methylated amorphous SiO2 (a model of SiOCH), with 2.8 Si-CH3 and 1.4 OH per nm², bis(diethylamino)silane adsorbed, 1.45 nm² cell, gas at 10 Pa / transition-state theory on optB88-vdW//r2SCAN+rVV10 (remark: not checked against measurements; one patch of a glass that a learned potential made; the slab may have a lower form) / log₁₀ of the equilibrium fractional surface coverage of the undissociated molecule at 250 °C, reactions excluded: -3.8
clean W(110), (diethylamino)trimethylsilane adsorbed, in-plane cell area 1.13 nm², pressure of the gas 10 Pa / transition-state theory on r2SCAN+rVV10 / log₁₀ of the equilibrium fractional surface coverage of the undissociated molecule at 250 °C, reactions excluded: -3.6